PdTe2 in Pnma | PBEsol | energy of formation -0.34 eV/atom; vs experiment: PdTe2 (P-3m1): formation enthalpy -75.75 kJ/mol, or -0.2617 eV/atom (298.15 K, solution calorimetry)
Mg2Ni9Zn2Ga6 in R-3m | r2SCAN | phonon-limited resistivity at 300 K 11.0 μΩ cm